Computed values

When orthorhombic Ti2WMoSi4 (space group Pmm2) is calculated with PW91 (remark: doubtful: it includes the strain energy of another functional's geometry), the formation energy per atom is -0.32 eV atom⁻¹.
We ran r2SCAN meta-GGA on orthorhombic SnSi2C3 (space group Cmc2_1) and found that its formation energy per atom is 0.02 eV atom⁻¹.
We ran DFT-LDA on a freestanding sheet of monoclinic MoReS4 (space group Cm) (thickness 1 layer) and found that its formation energy per atom is -0.78 eV atom⁻¹.
We ran DFT (PBEsol) on Mg2Zn2STe3 (space group Cm) and found that its formation energy per atom is -0.69 eV atom⁻¹.
When hexagonal AuCuSn2 (space group P-6m2) is calculated with r2SCAN meta-GGA (remark: doubtful: it includes the strain energy of another functional's geometry), the formation energy per atom is -0.07 eV atom⁻¹.
When Cu10Hg2Sb4S13 (space group I-42m) is calculated with PET-OMAD-S (machine-learned potential), the formation energy per atom is -0.23 eV atom⁻¹.
We ran vdW-DF-cx on cubic Ag3W (space group Fm-3m) and found that its formation energy per atom is 0.84 eV atom⁻¹.
We ran DFT-LDA on triclinic SiGe3C2O2S2 (space group P1) (remark: doubtful: it includes the strain energy of another functional's geometry) and found that its formation energy per atom is -0.43 eV atom⁻¹.